DFT results

Q: What does TASK give for oxygen interstitial near the heterointerface of an amorphous Hf₀.₅Zr₀.₅O₂ film on amorphous SiO₂ (4.0 Å into the amorphous Hf0.5Zr0.5O2 from interface 1, bonded to 3 Hf + 1 O at charge +2, bonded to 1 Hf + 1 Si at charge -2) (remark: one site in one model; a metastable level in HSE06; the glass itself may hold the carrier; includes a wider rearrangement of the stack; the defect moves or rebonds away from this site; not converged with the cell's size; its depth differs with its charge; the same calculation in HSE06 missed its lab check)?
A: The transition level above valence band of amorphous Hf0.5Zr0.5O2 (0/-1) is 0.73 eV.